Crystal & Case & Theory & H-N internuclear distance for the bond formed in going from reactants to products [Å] & Mayer bond order of the new H–N bond made by the reaction \\
\hline
gas-phase product complex Sn(N(CH$_{3}$)$_{2}$)3I·HN(CH$_{3}$)$_{2}$ from the protonolysis Sn(N(CH$_{3}$)$_{2}$)4 + HI & spin multiplicity 1 & ωB97X-D3(BJ) & 1.02 & 0.95 \\